First-principles data

Task: estimate the r2SCAN+rVV10//rev-vdW-DF2 result for NO* on Ru(10-15) (1.35 nm² surface supercell).
Answer: average E_ads at 11.8 adsorbates/nm², negative for exothermic adsorption -2.68 eV, average E_ads at 13.3 adsorbates/nm², negative for exothermic adsorption -2.52 eV, average E_ads at 14.8 adsorbates/nm², negative for exothermic adsorption -2.39 eV and average E_ads at 17.7 adsorbates/nm², negative for exothermic adsorption -1.98 eV

Q: What does rev-vdW-DF2 give for 1,5-cyclooctadiene adsorbed as an adlayer on Pt(111) (1.29 nm² cell, cod: 1,5-cyclooctadiene) (remark: not checked against measurements; a forced packing, past saturation)?
A: The average E_ads at 3.9 adsorbates/nm², negative for exothermic adsorption is -1.18 eV and the average E_ads at 4.7 adsorbates/nm², negative for exothermic adsorption is 0.38 eV.

Q: What does optB88-vdW//rev-vdW-DF2 give for Si-terminated C54-TiSi2(111) with an adlayer of NO (1.36 nm² surface supercell) (remark: not checked against measurements; the surface itself rearranges; at best metastable in rev-vdW-DF2; lies above a mixture of thinner and denser layers in rev-vdW-DF2)?
A: The average E_ads at 7.3 adsorbates/nm², negative for exothermic adsorption is -2.26 eV.

Task: estimate the optB88-vdW//rev-vdW-DF2 result for an adlayer of NO on Mo(111) (1.2 nm² cell) (remark: the surface itself rearranges; at best metastable in rev-vdW-DF2; a forced packing, past saturation).
Answer: average E_ads at 17.5 adsorbates/nm², negative for exothermic adsorption -2.17 eV